DFT results

When MnNi<sub>5</sub>Al<sub>4</sub> (P4/mmm) is calculated with LDA, the DOS near E<sub>F</sub> (about ±0.2 eV) is 0.543 states/eV per atom, the electron spin polarization in an energy window around E<sub>F</sub> is -14.19 % and the maximum local spin moment is 3.194 μB.
When ordered Ba<sub>0.75</sub>Sr<sub>0.25</sub>PdTe (C2) (+1.5% biaxial strain in the (010) plane) is calculated with r2SCAN (remark: doubtful: the gap is so narrow that the bands may be inverted), the hole effective mass (harmonic mean over directions) is 0.179 m_0.
When ScLiAlSn (Pmmm) is calculated with PBEsol, the calculated VBM–CBM gap is 0.00 eV.
When BaMgAgGa (R3m) (at 3 GPa) is calculated with v2-sregTM, the calculated VBM–CBM gap is 0.00 eV.
When a two-dimensional crystal of Si<sub>5</sub>P is calculated with PBEsol, the avg. NN distance r<sub>NN</sub> is 2.372 angstrom, the separation of the outermost nuclei along the surface normal is 3.360 angstrom, the length of lattice vector a is 3.487 angstrom, the unit-cell edge length b is 10.38 angstrom and the mean Si-site bond distance (CN = 3) is 2.441 angstrom.
When Cu2AuTe6 (P-31m) is calculated with HSE06, the formation energy per atom is 0.01 eV/atom.
We ran HSE06 on YAgCuZn (F-43m) (remark: doubtful: it includes the strain energy of another functional's geometry) and found that its formation energy per atom is -0.20 eV/atom.
When TaNi<sub>2</sub>B<sub>4</sub> (Immm) is calculated with HSE03, the DOS near E<sub>F</sub> (about ±0.2 eV) is 0.279 states/eV per atom.
We ran r2SCAN on ordered Ba<sub>0.5</sub>Sr<sub>0.5</sub>Ni<sub>3</sub> (R-3m) (at 6 GPa) and found that its volumetric strain is -6.666 %.
When MnFe<sub>8</sub>Ni<sub>3</sub> (Pmmm) is calculated with OFR2, the DOS near E<sub>F</sub> (about ±0.4 eV) is 0.872 states/eV per atom, the electron spin polarization in an energy window around E<sub>F</sub> is -50.18 % and the maximum local spin moment is 3.328 μB.
When CuAlS<sub>2</sub> (Fdd2) is calculated with PBEsol, the strong-absorption onset (α = 10 μm⁻¹) is 2.988 eV, the reflectivity at 589 nm is 25.32 %, the real part of the complex refractive index at 589 nm is 3.022, the k (589 nm) is 0.093, the real part of the complex refractive index at 193 nm is 3.196 and the k (193 nm) is 1.806. Measurements on CuAlS2 (chalcopyrite, I-42d) find a refractive index of 2.4.
We ran PBEsol on SrRhF6 (R-3m) and found that its formation energy per atom is -2.45 eV/atom.